Calculated properties

GeSi6Sn [Pm, no. 6] by LDA (remark: doubtful: it includes the strain energy of another functional's geometry) => energy of mixing from SnSi3 and GeSi3 in the P2/m structure 2.675 meV/atom